First-principles data

| formula | symmetry | functional | result |
|---|---|---|---|
| ordered IrAl0.5Ga0.5O4 | Imm2, No. 44 | HSE06 | calculated band gap 0.0 eV |
| TiWCoPtSi4 | Cm, No. 8 | PET-OMat-S (machine-learned potential) | volume 14 Å³ per atom |